DFT results

reaction 2 Ni(tmeda)Cl2(g) + 4 Si2Cl6(g) → Ni2Si(s) + 2 tmeda(g) + 7 SiCl4(g), tmeda: tetramethylethylenediamine by rev-vdW-DF2 (remark: this method missed its lab check, putting depositions too far uphill) → electronic reaction energy -3.64 eV, reaction free energy with each gas at 1 bar (200 °C) -5.92 eV, reaction free energy with each gas at 1 bar (300 °C) -6.32 eV, reaction free energy with each gas at 1 bar (400 °C) -6.71 eV
ZrO<sub>2</sub> (polar orthorhombic, Pca2_1) co-doped with Gd on 6.25% and Sc on 6.25% of cation sites, with charge-compensating vacancies on 3.12% of the O sublattice, σ = 0, Zr<sub>28</sub>Gd<sub>2</sub>Sc<sub>2</sub>O<sub>62</sub> SQS (one configuration), homogeneous P reversal through Pbcm, O anions traversing the metal planes by HSE06 on r²SCAN+rVV10 geometries (remark: not checked against measurements; a more distorted form of the stress-free polar phase is lower) → switching barrier 164.6 meV per formula unit
*CH<sub>2</sub>CH(CH<sub>2</sub>)O → *CH<sub>2</sub>CH(CH)O + *H over Ir(111) by harmonic transition-state theory on r²SCAN+rVV10//rev-vdW-DF2 (remark: the same calculation in rev-vdW-DF2 missed its lab check on barriers) → log10 of the forward rate constant in s⁻¹ (200 °C) 5.9, log10 of the forward rate constant in s⁻¹ (300 °C) 7.1, log10 of the forward rate constant in s⁻¹ (400 °C) 8.0, log10 of the backward rate constant in s⁻¹ (300 °C, per site at unit coverages) 9.2
elementary step acac* → CH<sub>3</sub>C(O)CHC(CH<sub>2</sub>)O* + H* on the (111) surface of nickel, acac: acetylacetonate by harmonic transition-state theory on r²SCAN+rVV10//rev-vdW-DF2 (remark: the same calculation in rev-vdW-DF2 missed its lab check on barriers) → log10 of the forward rate constant in s⁻¹ (200 °C) 5.8, log10 of the forward rate constant in s⁻¹ (300 °C) 7.2, log10 of the forward rate constant in s⁻¹ (400 °C) 8.2, log10 of the backward rate constant in s⁻¹ (300 °C, per site at unit coverages) 5.2
non-crystalline In–Ga–Zn oxide with [In]:[Ga]:[Zn] = 3:1:1, O atom (bonded to 3 In and 1 Zn; 3.46 Å from the defect) at interstitial H (charge -1; as H on metal; nearest metals Ga at 1.6 Å, Ga at 2.1 Å, Ga at 3.1 Å, In at 3.2 Å and In at 3.2 Å) by HSE06 on r²SCAN geometries (remark: such values missed their lab check; a learned potential made the glass; usually not the lowest form at this charge) → quadrupole coupling C_Q of ¹⁷O 3.01 MHz
*CH<sub>3</sub>CH → *CH<sub>2</sub>CH + *H on the Al/Co-terminated CoAl(110) facet by RPBE//rev-vdW-DF2 (remark: not checked against measurements) → reaction energy (each species adsorbed separately) -0.33 eV
one hafnium atom incorporated in MnP-type RhSi at the rhodium lattice site 0.8 Å below the (011) surface terminated by silicon, indices refer to a cell with b < a < c by rev-vdW-DF2 (remark: this method missed its lab check on pure metals; metastable, as a structure with a displaced host atom lies lower) → substitution energy (Hf taken from solid Hf, Rh returned to solid Rh) 1.34 eV, segregation energy (from the like site 3.3 Å deep, negative if this site is favored) 0.25 eV
a-InGaZnO<sub>4</sub> (cooling rate 3 K/ps), O atom (bonded to 3 In and 1 Ga at 1.82 to 2.43 Å), pristine, quenched model 4 by HSE06 on r²SCAN geometries (remark: such values missed their lab check; a learned potential made the glass) → quadrupole coupling C_Q of ¹⁷O 4.42 MHz
clean C54-TiSi<sub>2</sub>(001), reaction MoCl5 → MoCl4* + Cl* at a full inhibitor layer of acetylacetone (enol) (bound by Hacac → C5H7O2* + H*; 2.6 per nm²), less one molecule per cell,, A = 1.57 nm², P = 10 Pa by transition-state theory on r²SCAN+rVV10 (remark: not checked against measurements; from a constrained structure, not a true saddle; other bonds change too; the inhibitors move aside, over an unknown barrier; the slab has a lower form; with estimated vibrations) → log10 of the reverse rate constant in s⁻¹ (400 °C) 6.2
an isolated pair of neutral Cd and Hg atoms, lowest electronic state found, relative to the separate atoms by scalar-relativistic ωB97M-V (remark: not checked against measurements) → interaction energy (2.6 Å apart) 0.478 eV, interaction energy (2.8 Å apart) 0.187 eV, interaction energy (3 Å apart) 0.051 eV
gaseous Ti(NMe2)3, name: tris(dimethylamido)titanium by ωB97M-V//ωB97X-D3(BJ) (remark: not checked against measurements) → vertical ionization energy 6.00 eV, adiabatic ionization energy 5.76 eV
Al_4 cluster on the clean m-HfO<sub>2</sub>(-111) surface, lowest-energy 3D or upright configuration by r²SCAN+rVV10 → shortest Al-Al distance within the cluster 2.49 Å, shortest distance to a surface O atom 1.81 Å, net Hirshfeld spin moment on the cluster 0.1 μB, adhesion energy against the free cluster frozen in this shape (positive if bound) 4.92 eV
CoCp2 adsorbed on bare rutile SnO2(110), adsorbed as the whole molecule, 0.78 per square nanometre by r²SCAN+rVV10 (remark: a self-trapped state could be lower; the gap nearly closes, so it's sensitive to the cell and method) → shortest nonbonded distance from adsorbate H to surface O 2.13 Å, largest change in Co-C bond length on adsorption -0.106 Å, largest change in C-C bond length on adsorption 0.026 Å, largest change in C-H bond length on adsorption 0.012 Å
*AlH(CH3)2F + *RuF4 → *Al(CH3)2F + *RuHF4 on Al-terminated RuAl(100) by rev-vdW-DF2 (remark: this method puts whole depositions too far uphill) → reaction energy (each species adsorbed separately) 0.56 eV
LaCp3 adsorbed on hydroxylated α-Al2O3(0001), with 15.3 bridging OH per nm², adsorbed as the whole molecule, 0.73 per square nanometre by HSE06-D3//r²SCAN+rVV10 (remark: not checked against measurements) → adsorption energy (negative if bound) -1.40 eV
dissociative electron attachment to gas-phase NbBr yielding Br⁻ and Nb by PBE0-D3(BJ)//ωB97X-D3(BJ) (remark: not checked against measurements) → thermochemical threshold energy at 0 K 0.59 eV
decomposition of adsorbed SiI<sub>3</sub>OH to adsorbed SiI<sub>2</sub>OH and adsorbed I on the silicon-terminated (10-11) face of hexagonal MoSi<sub>2</sub> by r²SCAN+rVV10//rev-vdW-DF2 (remark: the same calculation in rev-vdW-DF2 missed its lab check) → activation barrier from the adsorbed reactant 0.71 eV, energy of the transition state relative to the gas-phase reactant -0.13 eV
monoclinic ZrO2 (P21/c), vacancy of O, in its lowest form at each charge by hybrid DFT (HSE06) (remark: not checked against measurements) → relaxation volume (charge 0) -0.7 Å³, slope of the formation energy with tensile biaxial strain in the (001) plane (charge 0) -7 meV/%, slope of the formation energy with tensile strain under uniaxial stress along [100] (charge 0) -3 meV/%
Al3Sc (Pm-3m), Al on Sc's site by RPBE + defect scattering theory (remark: not checked against measurements) → residual resistivity in the dilute limit 11.2 μΩ cm per at.%
bare Co(0001), surface Co atom (bonded to 9 Co, and to Cl of the adsorbate; level with the adsorbate-free surface's top heavy atom; one of 2 alike) beside reacted ClF3 (split into Cl (on Co) and 3 × F (on Co)), coverage 1.19 per nm² by r²SCAN ΔSCF on r²SCAN+rVV10 geometries (remark: its lab check passed, but had no case like this; other products may be lower; about the mean of a spin-split line) → core-level Co 2p3/2 binding-energy shift (relative to the substrate's own line) -0.20 eV, initial-state part of the Co 2p3/2 shift (relative to the substrate's own line) -0.22 eV, final-state (screening) part of the Co 2p3/2 shift (relative to the substrate's own line) 0.02 eV
pristine Cu(111), reaction Hf(NEtMe)4 → C12H31HfN4* + H* (by C-H scission; Hf(NEtMe)4 = tetrakis(ethylmethylamido)hafnium) at a full inhibitor layer of acetic acid (bound by AcOH → C2H3O2* + ½ H2; 6.7 per nm²), less one molecule per cell,, surface cell area 1.48 nm² by r²SCAN+rVV10 (remark: an unconfirmed saddle; the inhibitors move aside, over an unknown barrier) → Bader charge of the reacting Cu atom at the transition state 0.10 e, Bader charge of the reacting C atom at the transition state 0.54 e, Bader charge of the reacting H atom at the transition state -0.24 e
O at the Σ5 (310)[001] symmetric tilt grain boundary in bcc Mo, 1.27 solute atoms per nm² by DFT (r2SCAN) (remark: this method missed its lab check) → segregation energy from its most stable site in bulk Mo (negative if bound) (most stable site) -2.18 eV
O vacancy capturing one H in amorphous Ga-Zn-O (Ga:Zn = 2:1), averaged across sites by DD-PBE0 (remark: a learned potential made the glass; not checked against measurements; leaves out levels buried in the valence band, so may be too shallow; some of its traps are shallow in r2SCAN, and may ionise in a larger cell) → filled Kohn-Sham defect level relative to the conduction band minimum (charge -1) -2.92 eV
single platinum adatom on suspended monolayer MoSe<sub>2</sub> (1H polytype) without defects by rev-vdW-DF2 on r²SCAN+rVV10 geometries (remark: the same calculation in r2SCAN+rVV10 missed its lab check; the top is a crossing of two electronic states) → energy relative to the free atom (at the transition state for passing through) -0.57 eV